First-principles data

r²SCAN with HSE06 band edges predicts that v_O in monoclinic silver permanganate (space group P2_1/c) (on the 4e position, fractional coordinates 0.2, 0.65, 0.09) has a (1+/0) thermodynamic transition level above the valence band edge of 1.03 eV and a (1+/0) thermodynamic transition level below the conduction band edge of 0.40 eV. hybrid DFT (HSE06) predicts that Cr_Ge in monoclinic Ag2CdGeTe3Se (space group Cm) has a (0/1-) thermodynamic transition level above the valence band edge of 0.33 eV and a (0/1-) thermodynamic transition level below the conduction band edge of 0.31 eV.